Computed values

S5SeTe2Zn8 [P3m1], S_{Te}^{×} center (site 1 of 2), periodic cell with 64 atoms
functional: DFT-r2SCAN
theoretical maximum gap around the Fermi energy: 0.694 eV
theoretical highest occupied to lowest unoccupied eigenvalue gap: 0.694 eV

L11 CuPt [R-3m], Mg_{Cu} center, sublattice concentration 1/16
functional: r²SCAN+SOC
density of states within about 0.4 eV of the Fermi energy: 0.456 states/eV per atom

Hf5S3Se5Te2 [P3m1], I substituting for Se (site 2 of 5), 1 in 15
functional: rVV10
ΔE_sub: 0.36 eV

CaHfPd6 [P4/mmm], Ba_{Ca} center, sublattice concentration 1/4
functional: MACE-MPA-0 (machine-learned potential)
ΔE_sub: 1.41 eV

Pd3Ag [Cmmm]
functional: DFT (LDA)
density of states within about 0.4 eV of the Fermi energy: 1.152 states/eV per atom

CaCr2HfO6 [R3], V_{Cr}^{×} center (site 2 of 2), periodic cell with 40 atoms
functional: DFT-PBEsol
total spin moment per cell: 0.000 μB
largest local spin magnetic moment μ_spin: 2.315 μB

Hf2SSe5Ta, V_{Hf}^{×} center (next to 2 S and 4 Se) in a sheet, periodic cell with 27 atoms
functional: DFT-PBEsol
remark: doubtful
density of states within about 0.4 eV of the Fermi energy: 0.271 states/eV per atom

F6IrLi [R-3], Ca_{Li} center, sublattice concentration 1/4
functional: DFT-r2SCAN
cell parameter along the c axis: 14.09 angstrom
average distance from the impurity site to the 6 nearest atoms: 2.230 angstrom
volume change per atom: 7.068 %

Ag2CrF8Ga [Cmmm], (010) surface, film 3.8 angstroms in thickness
functional: r²SCAN+rVV10
ionization potential: 6.77 eV

Li5Ni7 [Pmm2]
functional: PBEsol+DMFT
long-time d-shell moment in the paramagnet (maximum over sites): 0.264 μB
largest instantaneous d-electron local moment: 0.997 μB
quasiparticle mass renormalisation: 2.055

SSe3W6 [Amm2]
functional: r²SCAN+rVV10
average bond length from Se to its 4 closest atoms: 2.609 angstrom

Ag4AlCu3 [R3m]
functional: DFT-r2SCAN
cell parameter a: 2.805 angstrom
cell parameter along the c axis: 52.76 angstrom
density ρ: 8.996 g/cm³
mean NN distance: 2.650 angstrom
minimum atomic pair distance r_min: 2.512 angstrom

BrClRbTl [P4/mmm], V_{Rb}^{×} center, relative to the pure elements, supercell of 32 atoms
functional: PET-OMat-S (machine-learned potential)
defect formation enthalpy ΔHf: 3.43 eV

BiSbSc2Te6 [Pm], 2D sheet, 2 ML
functional: HSEsol
remark: doubtful
E_vac − E_CBM: 3.42 eV

As6Ca3Hf2Y [C2/m], V_{As}^{×} center (site 2 of 2), relative to the pure elements, supercell of 36 atoms
functional: DFT-PBEsol
defect formation enthalpy ΔHf: 1.92 eV

BaGa5 [P6/mmm], (11-20) surface, film 9.1 angstroms in thickness
functional: DFT-HSE06
work function: 3.20 eV

awaruite (FeNi3), Ta_{Ni} center, sublattice concentration 1/24
functional: PBEsol+SOC
remark: doubtful
total spin moment per cell: 34.97 μB

PtRh3Ru8 [P1], near pair
functional: DFT-HSE06
density of states within about 0.4 eV of the Fermi energy: 0.767 states/eV per atom

AlCTa2 [Cmcm]
functional: DFT-HSE06
density of states within about 0.4 eV of the Fermi energy: 0.282 states/eV per atom

Al5Cu4GaSc2 [Cmmm]
functional: DFT-r2SCAN
density of states within about 0.4 eV of the Fermi energy: 0.279 states/eV per atom
E_mix (ref. ScCu2Al3 and ScCu2Ga3, both P6/mmm): -7.258 meV per atom

Cu2GaLa2 [C2/m], Ga_{Cu}^{×} center, relative to the pure elements, supercell of 35 atoms
functional: DFT-PBEsol
remark: doubtful: it relaxed to a cell whose proportions differ from the given one's by over 8%
defect formation enthalpy ΔHf: -0.62 eV

InGaAl3O8 [Cm]
functional: r²SCAN+D4
density of states within about 0.4 eV of the Fermi energy: 0.415 states/eV per atom

S3Se7Sn3Zr2 [Cm], 2D sheet, 2 ML
functional: rVV10
cleavage energy: 0.37 J m⁻²

Ir4MgSc5 [P4/mmm], (110) surface, film 6.6 angstroms in thickness
functional: DFT-r2SCAN
work function: 3.92 eV